ordered Mg0.125Zn0.875Se [F-43m, cubic], Co dopant on a Zn site, ordered compound, not a random alloy, Wyckoff site 4b, 4 × Se at d_avg = 2.47 Å by r²SCAN -> nearest-neighbour Co–Se distance, charge state 0 2.44 angstrom, displacement of Co from the lattice site in charge state 0 0.02 angstrom, nearest-neighbour Co–Se distance, charge state -1 2.41 angstrom, displacement of Co from the lattice site in charge state -1 0.11 angstrom
rhombohedral Bi2Se3 [R-3m, rhombohedral], Co interstitial defect by r²SCAN+rVV10 -> nearest-neighbour Co–Se distance, charge state +2 2.32 angstrom, nearest-neighbour Co–Se distance, charge state +1 2.66 angstrom